Q: What does r2SCAN+D4 give for a neutral lithium interstitial in InBa₃S₄Cl [I4/mcm, #140] (relative to the pure elements, supercell of 36 atoms) (remark: doubtful: it includes the strain energy of another functional's geometry)?
A: The formation energy E_f is 0.6 eV.

Q: What does vdW-DF-C09 give for Co₅Fe(1 1 0) surface [P4/mmm, #123] (3.5 Å thin film)?
A: The net magnetization is 1.9 Bohr magnetons per atom.

Task: estimate the DFT (PBEsol) result for Ni₆Ti₇ [R-3m, #166].
Answer: wavenumber of the lowest-lying optical phonon at the Brillouin zone centre (negative if imaginary) 89.23 1/cm

Q: What does DFT (PBEsol) give for Y₈Si₃Ge₅O₂₈ [P1, #1] (remark: doubtful)?
A: The reciprocal of the direction-averaged inverse hole effective mass is 5.303 m_0.

Q: What does vdW-DF-C09 give for the (100) surface of IrCuZnGa [I-4m2] (9.5 Å film)?
A: The density of states within about 0.2 eV of the Fermi energy is 0.338 states/eV per atom.

Q: What does N12 give for the (100) surface of Mg2Zn2Al [P4/mbm] (9.9 Å film)?
A: The density of states within about 0.2 eV of the Fermi energy is 0.425 states/eV per atom.

Q: What does r2SCAN meta-GGA give for Al₂Au₂Zr [P4/nmm, #129]?
A: The V/N is 18 A^3/atom.

Q: What does optB88-vdW give for the (010) surface of Mg2Cu [Fddd] (8.9 Å film)?
A: The workfunction is 3.4 eV.